{"formula": "Hf₃Zr₂N₅", "sg": "R3̄m, rhombohedral", "case": "neutral N vacancy defect (Vac_N) (site 1 of 3), periodic cell with 30 atoms", "xc": "optB88-vdW", "electronic density of states near the Fermi level (within about 0.4 eV) [states/eV per atom]": 0.321}
{"formula": "Ti₂NbCo₈Al", "sg": "Pmm2, orthorhombic", "case": "Pt atom occupying a Co lattice site (Pt_Co) (site 2 of 4), 1/16 substitution", "xc": "PBEsol", "electronic density of states near the Fermi level (within about 0.4 eV) [states/eV per atom]": 1.271, "total spin magnetic moment of the cell [μ_B]": 0.019, "maximum local spin moment [μ_B]": 0.003}
{"formula": "ZrNbN2", "sg": "Pmma", "case": "O substituting for N (next to 2 Nb and 4 Zr), 25% O", "xc": "r2SCAN", "electronic density of states near the Fermi level (within about 0.4 eV) [states/eV per atom]": 0.299}
{"formula": "Heusler LiPd2Ge", "sg": "Fm-3m", "case": "neutral Pd vacancy, 32-atom cell", "xc": "PBEsol", "electronic density of states near the Fermi level (within about 0.4 eV) [states/eV per atom]": 0.402}
{"formula": "TaNb₂P₃", "sg": "P6̄m2, hexagonal", "case": "neutral P vacancy defect (Vac_P) (next to 6 Nb), periodic cell with 24 atoms", "xc": "vdW-DF-cx", "electronic density of states near the Fermi level (within about 0.4 eV) [states/eV per atom]": 0.409}
{"formula": "RuNiAl₆", "sg": "P6̄m2, hexagonal", "case": "neutral Ni-on-Al antisite defect (Ni_Al) (next to 7 Al, 1 Ni and 3 Ru), periodic cell with 32 atoms", "xc": "LDA", "electronic density of states near the Fermi level (within about 0.4 eV) [states/eV per atom]": 0.252}
{"formula": "Zr₃NbC₄", "sg": "R3̄m, rhombohedral", "case": "neutral C self-interstitial (Cᵢ), periodic cell with 32 atoms", "xc": "PBE", "electronic density of states near the Fermi level (within about 0.4 eV) [states/eV per atom]": 0.257}
{"formula": "BaHfAl₄", "sg": "R3m, rhombohedral", "case": "neutral Ba self-interstitial (Baᵢ), 24-atom supercell at +1% (111) epitaxial strain", "xc": "PBEsol", "electronic density of states near the Fermi level (within about 0.4 eV) [states/eV per atom]": 0.547}
{"formula": "Zr₂AlC MAX phase", "sg": "P6₃/mmc, hexagonal", "case": "B atom occupying a C lattice site (B_C), 1/8 substitution", "xc": "PBEsol", "electronic density of states near the Fermi level (within about 0.4 eV) [states/eV per atom]": 0.451}
{"formula": "LaPtIn", "sg": "P6̄2m, hexagonal", "xc": "PBEsol", "electronic density of states near the Fermi level (within about 0.4 eV) [states/eV per atom]": 0.662}
{"formula": "NbSi₂C₃", "sg": "P3m1, trigonal", "xc": "RPBE", "electronic density of states near the Fermi level (within about 0.4 eV) [states/eV per atom]": 0.364}
{"formula": "Co₃Ni₂Si₁₀", "sg": "P1̄, triclinic", "xc": "rVV10", "electronic density of states near the Fermi level (within about 0.4 eV) [states/eV per atom]": 0.206}